| Compound | Symmetry | Theory | Result |
|---|---|---|---|
| CuSc5Se8 | F-43m | r2SCAN | elastic stiffness constant C$_{11}$ 87.5 GPa; elastic stiffness constant C$_{12}$ 56.5 GPa; elastic stiffness constant C$_{44}$ 28.4 GPa |
| monoclinic SnBa$_{5}$Te$_{6}$ | No. 12 | r2SCAN+rVV10 | elastic stiffness constant C$_{11}$ 57.6 GPa; elastic stiffness constant C$_{12}$ 17.4 GPa; elastic stiffness constant C$_{13}$ 26.3 GPa; elastic stiffness constant C$_{22}$ 57.6 GPa; elastic stiffness constant C$_{23}$ 26.2 GPa; elastic stiffness constant C$_{33}$ 49.0 GPa |
| LaAl | Pbcm | r2SCAN | elastic stiffness constant C$_{11}$ 111 GPa; elastic stiffness constant C$_{12}$ 39.9 GPa; elastic stiffness constant C$_{13}$ 22.2 GPa; elastic stiffness constant C$_{22}$ 110 GPa; elastic stiffness constant C$_{23}$ 30.5 GPa; elastic stiffness constant C$_{33}$ 92.5 GPa |
| NiSeO2 | P1 | r2SCAN+U | elastic stiffness constant C$_{11}$ 82.4 GPa; elastic stiffness constant C$_{12}$ 14.0 GPa; elastic stiffness constant C$_{13}$ 19.4 GPa; elastic stiffness constant C$_{22}$ 81.2 GPa; elastic stiffness constant C$_{23}$ 31.2 GPa; elastic stiffness constant C$_{33}$ 166 GPa |